[r2SCAN] amorphous InGaZnO4 of low density (5.24 g/cm³), 11 non-hydroxyl O atoms (those within 4 Å of the defect) at interstitial H (charge +1; as a hydroxyl; nearest metals Ga at 2.5 Å, Ga at 2.6 Å, Zn at 2.6 Å, In at 2.7 Å and Ga at 2.9 Å) (remark: not checked against measurements; a learned potential made the glass; without the cell's charged background, about 0.2 eV higher per unit of positive charge): mean O 1s binding energy shift in the initial-state approximation, relative to the same atoms without the defect = 0.17 eV